First-principles data

Within revM06, Al3CNP2Si (P1, triclinic) (remark: doubtful: it includes the strain energy of another functional's geometry) is found to have an energy difference ΔE with respect to the Pm arrangement having 62% dissimilar-atom pairs of 130.7 meV atom⁻¹.